Calculated properties

r2SCAN+rVV10 run on rhombohedral antimony telluride (R3̄m), C substitutional on Te (C_Te), 6c Wyckoff site, 3 Sb neighbors, mean distance 3.00 Å finished: Bader charge on C for defect charge state q = -2 = -1.38 e
DFT (r2SCAN) run on ferroelectric lithium tantalate (R3c), C substitutional on O (C_O) finished: Bader charge on C for defect charge state q = +4 = 1.18 e, Bader charge on C for defect charge state q = -2 = -1.65 e
DFT (r2SCAN) run on cuprite (cuprous oxide), C substitutional on Cu (C_Cu) finished: Bader charge on C for defect charge state q = +1 = 0.41 e
r2SCAN+rVV10 run on indium antimonide, C substitutional on Sb (C_Sb) finished: Bader charge on C for defect charge state q = -1 = -1.29 e
DFT (r2SCAN) run on cubic scandium oxide, C in an interstitial position (Cᵢ) finished: Bader charge on C for defect charge state q = +4 = 2.32 e, Bader charge on C for defect charge state q = +2 = 1.11 e, Bader charge on C for defect charge state q = +1 = 0.47 e, Bader charge on C for defect charge state q = 0 = -0.03 e
DFT (r2SCAN) run on ceria (CeO2) (Fm-3m), C on Ce's site finished: Bader charge on C for defect charge state q = +4 = 2.33 e, Bader charge on C for defect charge state q = 0 = 2.33 e
DFT (r2SCAN) run on monoclinic ScAl₇N₈ (Cm), C substitutional on Al (C_Al), ordered compound, not a random alloy, Wyckoff site 2a, 4 × N at d_avg = 1.91 Å finished: Bader charge on C for defect charge state q = +1 = 1.28 e, Bader charge on C for defect charge state q = -1 = 0.58 e, Bader charge on C for defect charge state q = -2 = 0.09 e
DFT (r2SCAN) run on tetragonal zirconia (P4₂/nmc), C substitutional on O (C_O) finished: Bader charge on C for defect charge state q = +6 = 2.32 e, Bader charge on C for defect charge state q = -2 = -1.85 e